[HSE06 on r²SCAN geometries] amorphous In-Ga oxide (In:Ga = 1:1), O atom (bonded to 2 In and 2 Ga; 2.81 Å from the defect) at an O vacancy holding two H (charge +2; as one H on metal and a hydroxyl; the missing O was bonded to 1 In and 2 Ga; nearest metals Ga at 1.6 Å, In at 2.1 Å, Ga at 2.7 Å, Ga at 3.0 Å and In at 3.2 Å) (remark: such values missed their lab check; a learned potential made the glass): ¹⁷O quadrupolar coupling constant C_Q = -3.34 MHz
[ωB97M-V//ωB97X-D3(BJ)] gas-phase EI fragmentation pathway AsClBr + e⁻ → AsBr + Cl⁺ + 2e⁻ (remark: not checked against measurements): thermodynamic threshold energy at 0 K = 16.13 eV
[r²SCAN+rVV10] initially bare Si(100), with buckled dimers (p(2×2)), after adsorbing 1.7 Br per nm², removal of one surface atom as SiBr2(g), 1.18 nm² cell (remark: not checked against measurements; an upper bound): minimum removal energy over the sites sampled, any ligands coming from the surface = 5.51 eV
[r²SCAN-D4//ωB97X-D3(BJ)] gas-phase dissociative electron attachment e⁻ + Zr(NMe2)2(OH)2 → Zr(NMe2)(OH)2 + NMe2⁻ (remark: not checked against measurements): thermodynamic threshold energy at 0 K = 3.02 eV